Calculated properties

According to ωB97M-V without VV10//ωB97X-D3(BJ), gaseous Ru(allyl)Cl(CO)3 (name: (allyl)tricarbonylchlororuthenium) (remark: not checked against measurements) has an electronic contribution to the mean static polarizability of 19.1 Å^3.
According to ωB97M-V without VV10//ωB97X-D3(BJ), gaseous SnMe2Br (name: bromodimethyltin) (remark: not checked against measurements) has an electronic contribution to the mean static polarizability of 14.0 Å^3.
At the ωB97M-V without VV10//ωB97X-D3(BJ) level, gaseous SiCl3(NHtBu) (name: (tert-butylamino)trichlorosilane) (remark: not checked against measurements) shows an electronic contribution to the mean static polarizability of 18.0 Å^3.
At the ωB97M-V without VV10//ωB97X-D3(BJ) level, gaseous TeCl(OMe) (name: chloro(methoxo)tellurium) (remark: not checked against measurements) shows an electronic contribution to the mean static polarizability of 10.6 Å^3.
According to ωB97M-V without VV10//ωB97X-D3(BJ), gaseous IrHCl2 (name: dichlorohydridoiridium) (remark: not checked against measurements) has an electronic contribution to the mean static polarizability of 10.5 Å^3.
At the ωB97M-V without VV10//ωB97X-D3(BJ) level, gaseous Mg(NEtMe)(OH) (name: (ethylmethylamido)(hydroxo)magnesium) (remark: not checked against measurements) shows an electronic contribution to the mean static polarizability of 11.1 Å^3.
At the ωB97M-V without VV10//ωB97X-D3(BJ) level, gaseous CoCl2(NMe3) (name: dichloro(trimethylamine)cobalt) (remark: not checked against measurements) shows an electronic contribution to the mean static polarizability of 15.1 Å^3.
According to ωB97M-V without VV10//ωB97X-D3(BJ), gaseous ZnPh2 (name: diphenylzinc) (remark: not checked against measurements) has an electronic contribution to the mean static polarizability of 25.0 Å^3.